r2SCAN gives Li5Au6Sn [#71] an imaginary part of the interband dielectric function at 3 eV of 6.5 and an imaginary part of the interband dielectric function at 5 eV of 3.6.
r²SCAN+U predicts that Dy2Mo2O7 [#88] has a VBM offset between the two spin channels of 1.97 eV and an opposite-spin CBM relative to the overall CBM of 1.26 eV.
r²SCAN shifted to the HSE06 gap predicts that α-Y2NCl3 has an a-axis refractive index at 589 nm of 2.03, an index of refraction along b at a wavelength of 589 nm of 2.03 and an index of refraction along c at a wavelength of 589 nm of 2.08.
r2SCAN predicts that LaPtCuGa2 [#129] has a spectral extent of optical hyperbolicity of 0.00 eV and an interband ε_2 averaged over 800–2500 nm of 37.
r2SCAN gives Cr4ZnC2As [#187] an average QTAIM atomic volume of Cr of 9.6 Å^3, an average QTAIM atomic volume of Zn of 18.2 Å^3, an average QTAIM atomic volume of C of 10.6 Å^3 and an average QTAIM atomic volume of As of 18.2 Å^3.
r2SCAN predicts that ScNi2Sn [P63/mmc] has a reflectivity at 450 nm of 43 %, a reflectivity at 550 nm of 45 %, a reflectivity at 633 nm of 48 % and a reflectivity at 650 nm of 48 %.
r²SCAN+rVV10 gives C18H28Cl4N4O10S2Zn [#2] a Bader partial charge averaged over Cl sites of -0.17 e.
r²SCAN shifted to the HSE06 gap gives U(BH4)3 [#226] a long-wavelength index of refraction of 1.71, an optical dielectric constant of 2.91, a refractive index at 589 nm of 1.85, an energy at which direct absorption first reaches 1 per micrometre of 2.41 eV, a computed optical absorption onset relative to E_g of 0.01 eV and an energy at which direct absorption first reaches 10 per micrometre of 2.55 eV.
r2SCAN gives FrTl2F7 [#65] an EFG tensor eigenvalue V_zz for Fr of 17.6 ×10²¹ V/m², an asymmetry parameter η of the Fr EFG tensor of 0.90, an EFG tensor eigenvalue V_zz for Tl of -10.7 ×10²¹ V/m² and an asymmetry parameter η of the Tl EFG tensor of 0.47.
r²SCAN+rVV10 predicts that CsK5I6 [#12] has an average volume per atom of 45 Å³ per atom.
r2SCAN predicts that Ag2Au6Zn3 [#12] has an EFG tensor eigenvalue V_zz for Ag of -2.66 ×10²¹ V/m² and an asymmetry parameter η of the Ag EFG tensor of 0.60.
r2SCAN gives Y3RhPt2In3 [#189] a CIE 1976 lightness of 73, an a* value of 2, a CIE b* of -6 and a CIELAB chroma C* of 6.
r2SCAN gives LaRhAu2 [I4/mmm] a Bader partial charge averaged over La sites of 1.48 e, a Bader partial charge averaged over Rh sites of -0.54 e and a Bader partial charge averaged over Au sites of -0.47 e.
r²SCAN+rVV10 gives UPCl10 [#2] an average QTAIM atomic volume of U of 17.2 Å^3, an average QTAIM atomic volume of P of 5.8 Å^3 and an average QTAIM atomic volume of Cl of 30.8 Å^3.
r2SCAN predicts that LaAg4Ga2 [Cmmm] has an elastic tensor component C11 of 133 GPa, an elastic tensor component C12 of 78.0 GPa, an elastic tensor component C13 of 42.7 GPa, an elastic tensor component C22 of 115 GPa, an elastic tensor component C23 of 77.8 GPa and an elastic tensor component C33 of 131 GPa.
r2SCAN predicts that AgTiS2 [#166] has an EFG tensor eigenvalue V_zz for S of 5.06 ×10²¹ V/m², an asymmetry parameter η of the S EFG tensor of 0.00, a S quadrupolar coupling magnitude of 8.49 MHz and a S NQR frequency ν_NQR (highest line) of 4.24 MHz.